First-principles data

| crystal | symmetry | case | theory | result | experiment |
|---|---|---|---|---|---|
| wurtzite aluminum antimonide | - | (0001) biaxial strain, ε = -3% | DFT (LDA) | directional harmonic mean hole mass ⟨1/mh*⟩⁻¹ 0.238 m_0; energy relative to the unstrained structure 21.53 meV atom⁻¹; mean in-plane stress σ∥ (positive = tensile) -4.218 GPa | unstrained AlSb (zincblende, F-43m): hole mass 0.4 m_e (300 K) |
| Ga3Al4P7 | R3m | R3m site ordering, fraction of unlike pairs = 43% | GFN1-xTB (tight binding) | volume 21.8 Å3/atom | - |
| Pb3LaTa3O12 | R3m | uniaxially strained by +1% along [0001] | DFT-PBEsol | a 5.644 angstrom; c-axis lattice parameter 27.29 angstrom; volumetric mass density 9.895 g/cm3; average nearest-neighbor distance 2.064 angstrom; minimum first-shell distance around Pb 2.427 angstrom; distance from Pb to its farthest first-shell neighbor 3.028 angstrom | - |
| Tl3Mg | P63/mmc | -1.5% uniaxial strain along [11-20] | DFT-PBE | energy relative to the unstrained structure 1.083 meV atom⁻¹; uniaxial stress σ (positive in tension) -0.195 GPa | - |